Calculated properties

1. otherwise Cl-passivated Si(001)-(2 × 1) surface, reaction PCl3(g) → PCl2* + Cl* (dissociative adsorption) at the two atoms of one dimer (bare Si and bare Si), slab area 2.36 nm² per cell: r2SCAN+rVV10 (remark: so low a frequency is only rough) lower limit of the transition-state imaginary vibrational frequency 68 cm^-1
2. hydroxylated α-cristobalite SiO$_{2}$(101) with 4.9 single silanols per nm², reaction O-H* + SiMe3(OMe) + H2O → O-SiMe3* + MeOH + H2O (first ligand exchange), periodic surface cell, 1.63 nm²: r2SCAN+rVV10 lower limit of the transition-state imaginary frequency 84 cm^-1
3. β-Si$_{3}$N$_{4}$(0001) substrate with reactive-site densities of 6.0 NH$_{2}$/nm² and 6.0 NH/nm², reaction N-H* + N-SiH3* → (N)2SiH2* + H2 (later ligand exchange; following N-H* + SiH3(NiPr2) → N-SiH3* + HNiPr2; the grafted Si is bonded to one NH of the surface), periodic surface cell, 1.50 nm²: r2SCAN+rVV10 lower limit of the transition-state imaginary frequency 369 cm^-1